Calculated properties

r2SCAN meta-GGA gives Ga4Co3Pt in R3 a volume of 13.0 Å^3/atom.
DFT (PBEsol) gives Pt3Ti3Ge2Si in Imm2 ((001) plane strained biaxially by +0.8%) a calculated lowest direct bandgap of 1.069 eV.
HSE06 hybrid DFT gives BiAlSr2O6 in I4/m a calculated lowest direct bandgap of 2.400 eV.
r²SCAN+rVV10 gives C4H6O4 in P21/c a formation energy per atom of -0.61 eV/atom.
PET-OMAD-S+D3(BJ) (machine-learned potential) predicts that Cu2BeGeS4 in I-4 (remark: without LO-TO splitting) has a highest phonon wavenumber at q = 0 (without LO–TO splitting) of 562 cm^-1.
r2SCAN meta-GGA predicts that HgPb3S3Se in R3m has a mh* (harmonic average over directions) of 0.568 m_0.
optB86b-vdW predicts that CrRuPd6 in P4/mmm has a density of states N(E) averaged over approximately EF ± 0.2 eV of 1.567 states/eV per atom, a degree of spin polarisation around EF of 8.09 % and a maximum atom-resolved spin moment of 3.057 μ_B.
r2SCAN meta-GGA predicts that AlGa6Mg in P4/mmm (pressurized to 2.5 GPa) (remark: doubtful: the k-mesh, or the interpolation on it, may be too coarse) has an a-axis length of 3.981 Å, a unit-cell edge length c of 8.488 Å, an average nearest-neighbour interatomic distance of 2.815 Å, a shortest Mg–X distance (X in the first shell) of 2.815 Å and a maximum first-shell Mg–neighbour separation r_max of 2.930 Å.